Calculations on the reaction 2 Ru(dmbd)(CO)3(g) + 3 SiH3N(CH3)2(g) → Ru2Si3(s) + 3 CH3NCH2(g) + 6 C2H2(g) + 6 CO(g) + 10 H2(g) (dmbd: 2,3-dimethylbutadiene) with CCSD(T) with measured sublimation enthalpies and rev-vdW-DF2's formation energy of the solid yield an enthalpy change of the reaction at 298 K of 17.32 eV. Calculations on C_Ga at the As core of the 90° Shockley partial dislocation in cubic GaAs (F-43m) (Burgers vector 1/6⟨112⟩, line along ⟨110⟩, glide plane (111), core structure: glide set, with the double-period reconstruction, one defect per 16.0 Å of line) with HSE06 on r2SCAN geometries (remark: not checked against measurements; includes the potential of a charged line, which depends on the cell) yield a charge transition level ε(+1/-1) at the dislocation core, relative to the bulk VBM of 0.53 eV and a charge transition level ε(-1/-3) at the dislocation core, relative to the bulk VBM of 0.74 eV. Calculations on the Ta adatom on the Al-terminated D0_22-Al<sub>3</sub>Ta(101) surface (bulk-terminated, minimum-surface-energy termination) with PBEsol + transition-state theory with r2SCAN vibrations (remark: the same calculation in r2SCAN missed its lab check on pure metals' adatoms; its lowest form is Ta on Al's site plus Al adatom; a lower path may exist; this ideal face wouldn't be stable in equilibrium) yield a log10 of the defect diffusivity perpendicular to [010] in cm²/s at 300 °C of -23.6, a log₁₀ δD (surface mass transport, cm³/s, 100 °C, across [010], stoichiometric) of -46.6, a log₁₀ δD (surface mass transport, cm³/s, 300 °C, across [010], stoichiometric) of -34.0 and a log₁₀ δD (surface mass transport, cm³/s, 400 °C, across [010], stoichiometric) of -30.5. Calculations on the first transition state in the aqueous cleavage of the Si-O bond of Si(OSi(OH)3)F2-OSi(OH)3 (a cluster model of SiO2) by OH⁻ (3 further explicit waters, etchant at 1 mol/L, associative path; at this point: Si-O forms and H transfer) with ωB97M-V/SMD//B3LYP-D4 yield a Si-O Wiberg bond order (bond to the leaving group) of 0.69, a charge of the central Si in Knizia's intrinsic atomic orbital scheme of 1.99 e, a net atomic charge of the leaving O from IAO population analysis of -1.02 e and a Wiberg bond order (WBO) of the forming silicon–oxygen bond of 0.37. With DFT (r2SCAN), we obtain for a Zn atom (neighbours O at 1.92, 1.94 and 2.00 Å; H at 1.62 Å; nearest metal Ga at 2.98 Å; 1.62 Å from the defect) at interstitial H (charge -1; as H on metal; nearest metals Zn at 1.6 Å, In at 1.8 Å, Ga at 2.5 Å, Zn at 3.0 Å and In at 3.2 Å) in amorphous InGaZnO4 (cooled at 270 K/ps) (remark: such values missed their lab check; a learned potential made the glass; usually not the lowest form at this charge) a ⁶⁷Zn quadrupolar coupling constant C_Q of 11.1 MHz and an electric-field-gradient (EFG) asymmetry η of 0.58. Calculations on the entrance-channel complex of the gas-phase TiF<sub>4</sub> + Al(C<sub>2</sub>H<sub>5</sub>)<sub>3</sub> → Ti(C<sub>2</sub>H<sub>5</sub>)F<sub>3</sub> + Al(C<sub>2</sub>H<sub>5</sub>)<sub>2</sub>F exchange reaction (singlet spin state) with PW6B95-D3(BJ)//ωB97X-D3(BJ) (remark: not checked against measurements) yield an enthalpy relative to the separated reactants at 298 K of -28.4 kJ/mol. Calculations on nitrogen incorporated in place of oxygen in an amorphous oxide of In, Ga and Zn in the atomic ratio 1:3:2 (at an O site with original bond lengths of 1.84 and 1.85 Å (Ga–O) and 1.99 Å (Zn–O), E<sub>F</sub> at the CBM, relative to ½N<sub>2</sub> and ½O<sub>2</sub>) with hybrid DFT (HSE06) (remark: a learned potential made the glass; not checked against measurements, and a related check on crystals missed; a single hole may be bound too weakly; one site in one model) yield an E^f (q = 0) of 4.53 eV. With hybrid DFT (HSE06), we obtain for oxygen on the carbon site complexed with oxygen on the carbon site in 4H-SiC (P6<sub>3</sub>mc) (4H polytype, charge +1, spin 1/2, on the hexagonal site of C and the hexagonal site of C, about C1 symmetry, nucleus: O with 2 Si at 1.68 to 1.71 Å, part of the defect, 2.32 Å from the atom with the most spin) (remark: this charge is never the stable one; the sign means little, as η is near 1) an e²qQ/h for ¹⁷O of 4.78 MHz and an EFG asymmetry (V<sub>xx</sub> − V<sub>yy</sub>)/V<sub>zz</sub> of 0.93. With r2SCAN+rVV10 with PBEsol's Born charges and ε∞, we obtain for perovskite SrTiO3 ((111) film at -3% biaxial strain, space group C2/m, pseudocubic axes a ≤ b ≤ c, single domain at 0 K and fixed strain) (remark: this method missed its lab check; omits the quantum motion that keeps real SrTiO3 non-polar) a large-signal ε<sub>r</sub> (E ⊥ film plane, ±1 MV/cm) of 203, an out-of-plane induced polarization at 1 MV/cm of 17.88 μC/cm² and an out-of-plane W<sub>st</sub> at 1 MV/cm of 7.39 J/cm³. With RPBE + dilute-defect thermodynamics, we obtain for hexagonal Al<sub>3</sub>Y (P6<sub>3</sub>/mmc) (0.2 at.% Al-rich) (remark: the same calculation in r2SCAN missed its lab check on diffusion in compounds; a lower path may exist) an effective activation energy for Y-vacancy-mediated diffusion in the basal plane at 300 °C (formation + migration) of 3.81 eV, an effective activation energy for divacancy-mediated diffusion in the basal plane at 300 °C (formation + migration) of 4.44 eV and an effective activation energy for Y interstitial-mediated diffusion in the basal plane at 300 °C (formation + migration) of 7.43 eV. With ωB97M-V//ωB97X-D3(BJ), we obtain for TiF(OH)<sub>3</sub> → TiF(OH)<sub>2</sub> + OH (gas phase) (remark: not checked against measurements) a bond dissociation energy D_0 of 4.37 eV. With r2SCAN+rVV10, we obtain for a free-standing (100) film of 2 cation layers cut from θ (C2/m) Al2O3 (indexed on a 11.8 × 2.9 × 5.6 Å cell, bare) (remark: not checked against measurements) a surface stress f<sub>xx</sub> (x along the 2.90 Å cell edge, tensile > 0) of 3.97 N/m, a τ<sub>⊥</sub> (surface stress normal to the 2.90 Å cell edge, tension positive) of 2.27 N/m and a shear surface stress abs(f<sub>12</sub>) (axis 1 along the 2.90 Å lattice vector) of 0.00 N/m. Calculations on the reaction Ta(CH3O)2(NH)* → Ta(CH3OH)(CH3O)N* on N-terminated ε-TaN(10-11) with RPBE//rev-vdW-DF2 (remark: this method puts whole depositions too far uphill) yield a reaction energy relative to isolated adsorbed species, without coadsorbate interactions of 1.47 eV. Calculations on S_int inside the layer in free-standing GaS monolayer with r2SCAN+rVV10 yield a most stable charge state for E<sub>F</sub> at midgap of 0.00 e. Calculations on the reaction of the silicon oxynitride model cluster Si(OSiH<sub>3</sub>)<sub>2</sub>(OH)-NHSiH<sub>3</sub> with HF and H<sub>3</sub>O⁺ in water to break the Si–N bond (3 additional explicit water molecules, 1 M preassociated etchant, associative pathway) with r2SCAN-D4/SMD//B3LYP-D4 (remark: this method missed its lab check; ωB97M-V's Si-N barriers are far below those from measured etch rates) yield an overall free-energy barrier ΔG‡ (25 °C, largest climb from the reactants or any earlier minimum) of 29.6 kJ/mol and a lg(k/s⁻¹) per bond from Eyring theory at 25 °C and c(preassociated etchant) = 1 mol/L of 7.6. Calculations on the reaction Br* + H* → HBr(g) (recombinative desorption) at the two atoms of one dimer (Si-Br and Si-H) on Si(001)-(2×1) with no spectator adsorbates around the reaction site (A = 2.36 nm² per surface cell) with rev-vdW-DF2//r2SCAN+rVV10 (remark: not checked against measurements) yield a reaction energy with products at infinite separation of 2.73 eV.